LAK gives oxygen vacancy in TiN(001)/m-HfO2(010)/TiN(001) stack (+7.5 O/nm²) (1.6 Å from the outermost atomic plane of the electrode at interface 1, coordinated by 1 Hf and 1 Ti, 9.4×10¹³ cm⁻²) (remark: one site in one model; only metastable here; only its sign was checked against measurements) a Δφ_bn (positive if EWF rises) of -0.22 eV.